DFT results

crystal, case, theory, remark, result
antipolar Pbca ZrO₂ (100) slab in vacuum (6 cation layers), "indices based on a 10.1 × 5.3 × 5.1 Å unit cell, +3% in-plane biaxial strain, no adsorbates", HSE06 on r2SCAN+rVV10 geometries, not checked against measurements; it may have no barrier to the lower form; only metastable; the k-mesh can miss a band edge, IP (average of both sides) 8.14 eV; mean of the top- and bottom-surface EAs 3.30 eV; calculated VBM–CBM gap (counting any surface states) 4.83 eV
vacuum-separated HfO₂ (011) slab containing 6 cation planes and constructed from the non-centrosymmetric orthorhombic structure (space group Pca2_1), "c-axis polarization, per 37 Å² cell: 1 extra F⁻ on the positive side, 1 F in place of O on the negative side", HSE06 on r2SCAN+rVV10 geometries, this method missed its lab check; the k-mesh can miss a band edge, ionisation potential from the bulk valence band maximum at the positively polarised face 9.52 eV; bulk-referenced IP on the negative side of the polarization 7.42 eV